crystal; functional; remark; fraction of the bulk semilocal band gap retained at the surface [%]
olivine-type Al2BeO4; derived from a search for surface states (r2SCAN); may differ on a face or cut of like energy; 49